Simulation summary

MgZnO2:Nb (space group Pmc2₁) with Nb substituting 6.25% of Mg, [Nb_Mg] = 1.3×10²¹ cm⁻³, ordered alloy, periodic array of neutral dopants, at the undoped r2SCAN lattice, no spin-orbit coupling by r2SCAN (remark: not checked against measurements) → Nb-projected weight of the conduction-band edge 1.7 %, CBM spin splitting (minority − majority) 0.046 eV